First-principles data

Compound; Symmetry; System; Theory; Remark; Result; experimental value
tetragonal Cu2Mn3Te4; P-42m; -; hybrid DFT (HSE06); -; calculated direct band gap 1.83 eV; -
cubic Sc2ZnIn; Fm-3m; -; DFT (r2SCAN); -; cell volume per atom 20 Å³/atom; -
orthorhombic SrFeH8; Ccce; -; DFT (r2SCAN); -; cell volume per atom 8 Å³/atom; -
triclinic K2BaCrCl6; P-1; -; r²SCAN+rVV10; -; "highest magnetic moment on any atom 3.39 μ_B; magnetic polarization J 0.00 T; energy of the lowest non-ferromagnetic order relative to the ferromagnetic state -5.6 meV per magnetic atom"; -
γ-In2Se3; -; -; DFT (r2SCAN); -; high-frequency dielectric constant ε∞ (r2SCAN) 6.80; In2Se3 (phase not stated): electronic permittivity = 9.53
ZnGe2P2; I41/amd; -; DFT (r2SCAN); -; "ρ 4.40 g/cc; energy above the convex hull of competing phases 51 meV/atom; cohesive energy per atom 3.38 eV/atom"; -
hexagonal BaFeBO4; P6_3; -; r²SCAN+U; -; magnetic moment per atom 0.0 μB/atom; -
CeScO3; Pnma; -; DFT (r2SCAN); -; heat of formation -3.8 eV/atom; -
orthorhombic Th2ReC3; Immm; -; DFT (r2SCAN); -; "ρ 11.76 g/cc; cohesive energy per atom 7.32 eV/atom; total DOS at the Fermi energy 0.55 per eV per atom"; -
tetragonal TaPt2Zn; I4/mmm; -; DFT (r2SCAN); -; magnetic moment per atom 0.2 μB/atom; -
rhombohedral Mg3Mn4O8; R-3m; -; r²SCAN+rVV10; -; "highest magnetic moment on any atom 4.15 μ_B; magnetic polarization J 0.00 T; energy of the lowest non-ferromagnetic order relative to the ferromagnetic state -55 meV per magnetic atom"; -
tetragonal Bi2Cu2O5Br; P4/mmm; -; r²SCAN+rVV10; -; heat of formation -0.9 eV/atom; -
rhombohedral NdAlH6; R-3; -; DFT (r2SCAN); 4f moments left out; magnetic moment per atom 0.0 μB/atom; -
cubic LiMgAs; F-43m; -; DFT (r2SCAN); -; cell volume per atom 19 Å³/atom; -
LiCuNbBr7; C2/m; -; r²SCAN+rVV10; -; energy above the convex hull of competing phases 9 meV/atom; -
orthorhombic ScUO3; Pnma; -; r²SCAN+U; -; cell volume per atom 13 Å³/atom; -
trigonal GdTiAsO6; P312; -; r²SCAN+U; -; "ρ 5.84 g/cc; energy above the convex hull of competing phases 79 meV/atom"; -
Li13Ni2N5; P6/mmm; -; DFT (r2SCAN); -; "ρ 2.13 g/cc; energy above the convex hull of competing phases 8 meV/atom; cohesive energy per atom 3.10 eV/atom; total DOS at the Fermi energy 0.22 per eV per atom"; -
BaBi3; P63/mmc; -; DFT (r2SCAN); -; heat of formation -0.5 eV/atom; -
orthorhombic TiH; Ibam; -; DFT (r2SCAN); -; "ρ 4.12 g/cc; energy above the convex hull of competing phases 33 meV/atom; cohesive energy per atom 3.90 eV/atom; total DOS at the Fermi energy 0.69 per eV per atom"; -
Heusler LiNi2Ge; -; -; DFT-PBE; -; heat of formation -0.4 eV/atom; -
orthorhombic Ce3B2N4; Immm; spin polarisation off; DFT (r2SCAN); -; "ρ 7.21 g/cc; cohesive energy per atom 6.36 eV/atom; total DOS at the Fermi energy 0.90 per eV per atom"; Ce3B2N4 (orthorhombic, Immm): density = 6.86 g/cm³ (single crystal, calculated from X-ray cell)
AlOF; R3m; -; DFT (r2SCAN); -; "ρ 3.36 g/cc; energy above the convex hull of competing phases 96 meV/atom; cohesive energy per atom 5.90 eV/atom"; -
CrRh; P63/mmc; -; DFT (r2SCAN); -; "highest magnetic moment on any atom 2.91 μ_B; magnetic polarization J 0.00 T; unsigned degree of spin polarisation at EF 0.0 %; energy of the lowest non-ferromagnetic order relative to the ferromagnetic state -389 meV per magnetic atom"; -
rhombohedral NiMnS2; R-3m; -; hybrid DFT (HSE06); -; heat of formation -1.0 eV/atom; -
cubic MnNi3P2; Pn-3m; -; DFT (r2SCAN); -; magnetic moment per atom 0.0 μB/atom; -
trigonal LiCaRhCl6; P-31c; compare: mixture; RPBE; -; "GGA-RPBE atomic volume 24.45 Å³/atom; energy of formation E_f at the RPBE level -1.390 eV/atom"; -
NaBeN; P42/mmc; -; hybrid DFT (HSE06); -; calculated band gap Eg 0.9 eV; -
rhombohedral K3Li2Be6F17; R3; -; hybrid DFT (HSE06); -; calculated band gap Eg 9.6 eV; -
tetragonal La2Cu2Tl; P4/mbm; -; DFT-PBE; -; "ρ 8.12 g/cc; energy above the convex hull of competing phases 9 meV/atom; cohesive energy per atom 3.80 eV/atom; total DOS at the Fermi energy 0.76 per eV per atom"; -
tetragonal MgP4; P4_12_12; -; DFT (r2SCAN); -; heat of formation -0.4 eV/atom; -
trigonal SrZn2F2; P-3m1; -; DFT (r2SCAN); -; heat of formation -2.2 eV/atom; -